tetragonal BaAuAl<sub>2</sub>Ge in #107 | SevenNet-0 (machine-learned potential) (remark: without LO-TO splitting) | top zone-centre optical mode 251 cm⁻¹
FeGa2Si in P63/mmc | r2SCAN | cell volume per atom 13.5 A^3/atom